Simulation summary

Calculations on Sc on Mo's site at the 1/2⟨111⟩ 71° mixed dislocation in Mo (Im-3m) (Burgers vector 1/2⟨111⟩, line along ⟨111⟩, glide plane (110), one defect per 8.1 Å of line) with PBEsol yield a shortest interatomic distance to Sc at the core of 2.75 Å, a Loewdin partial charge of the scandium atom at the dislocation core of 0.23 e, a lowest-energy site to core center distance of 2.3 Å and a Voronoi excess volume of its most favourable core site before segregation of 12.4 %.